Computed values

Formula  Symmetry  System  Method  E_surf [J/m²]
yttrium copper nickel oxide (YCu3Ni4O12)  Im-3  (110) facet  DFT (r2SCAN)  1.70
CaLaFeSnO6  Pc  (10-1) facet  DFT (r2SCAN)  1.29